Computed values

formula; system; method; remark; result
V_O with 2 added H near the a-Al₂O₃/a-InGaZnO₄ interface; in the amorphous InGaZnO₄, 2.4 Å away from interface 1; HSE06; "one site in one model; the glass itself may hold the carrier; the passivant doesn't stay bonded at the defect; a nearby site is lower; a lower state of another sort isn't counted; includes a wider rearrangement of the stack; this method missed its lab check"; (+4/+2) charge transition level above the VBM of amorphous InGaZnO₄ 2.29 eV
a-SiO₂/a-InGaZnO₄ interface with a nearby oxygen vacancy; in the amorphous InGaZnO₄, 3.1 Å away from interface 2; HSE06; "one site in one model; the glass itself may hold the carrier; a lower structure may be missing; this method missed its lab check"; (+2/0) charge transition level above the VBM of amorphous InGaZnO₄ 2.35 eV